First-principles data

- CaFeOS [#186]: r²SCAN shifted to the HSE06 gap direct optical absorption onset E<sub>onset</sub> at 1 μm⁻¹ 3.00 eV, theoretical E<sub>onset</sub> − E<sub>g</sub> 0.44 eV, direct optical absorption onset E<sub>onset</sub> at 10 μm⁻¹ 3.25 eV, direct-transition absorption coefficient α(589 nm) 0.00 per μm, ideal solar cell efficiency η (thickness L = 0.5 μm, direct absorption) 3.7 %
- Mg(N<sub>3</sub>)<sub>2</sub>·6H<sub>2</sub>O [#69]: r²SCAN+rVV10 shifted to the HSE06 gap direct optical absorption onset E<sub>onset</sub> at 1 μm⁻¹ 6.12 eV, theoretical E<sub>onset</sub> − E<sub>g</sub> 0.11 eV, direct optical absorption onset E<sub>onset</sub> at 10 μm⁻¹ 6.16 eV, direct-transition absorption coefficient α(589 nm) 0.00 per μm, ideal solar cell efficiency η (thickness L = 0.5 μm, direct absorption) 0.0 %